Computed values

[DD-r2SCAN + one-dimensional multiphonon theory with HSE06 coupling] baddeleyite-type HfO2, point defect Ir_Hf, total magnetic moment 0 μB for q = +1 and 1 μB for q = 0 (remark: the spin is unsure; a lower electronic state was found; the host also self-traps holes; such values missed their lab check badly, and real capture can be far faster): σ_p (direct multiphonon, 300 K, q = 0) = 1e-16 cm²
[HISS + one-dimensional multiphonon theory with HSE06 coupling] β-Si3N4, point defect Zr_Si, total magnetic moment 1 μB for q = -1 and 0 μB for q = -2 (remark: such values missed their lab check badly, and real capture can be far faster): electron capture cross-section σ_n at room temperature via direct multiphonon emission, defect charge q = -1 before capture = 2.5e-17 cm²
[HSE06 + one-dimensional multiphonon theory] 4H-SiC, point defect Rh_i, total magnetic moment 2 μB for q = +1 and 1 μB for q = 0, metastable configuration at q = +1 (remark: the carrier changes its orbital on the way; from an extrapolated curve; such values missed their lab check badly, and real capture can be far faster): σ_p (direct multiphonon, 300 K, q = 0) = 4.9e-18 cm², σ_p (direct multiphonon, 150 K, q = 0) = 4.6e-18 cm², σ_p (direct multiphonon, 450 K, q = 0) = 6e-18 cm², hole capture coefficient C_p at room temperature by direct multiphonon capture, initial charge state 0 = 4.5e-11 cm³/s, apparent activation energy E_σ for hole capture at charge 0, from the cross-section near 300 K = 0.01 eV
[HISS + one-dimensional multiphonon theory with HSE06 coupling] α-GaN, Sc_Ga–V_Ga pair, total magnetic moment 1 μB for q = -2 and 0 μB for q = -3 (remark: from an extrapolated curve; other routes probably dominate; such values missed their lab check badly, and real capture can be far faster): σ_p (direct multiphonon, 300 K, q = -3) = 2e-23 cm²
[HISS + one-dimensional multiphonon theory with HSE06 coupling] InGaZnO4 (P2/m, No. 10), V_Zn–H_i pair, no cation disorder, net spin moment per supercell 1 μB in charge state +2 and 0 μB in charge state +1 (remark: the carrier changes its orbital on the way; other routes probably dominate; depends on where the coupling is taken; such values missed their lab check badly, and real capture can be far faster): electron capture cross-section σ_n at room temperature via direct multiphonon emission, defect charge q = +2 before capture = 1.5e-21 cm²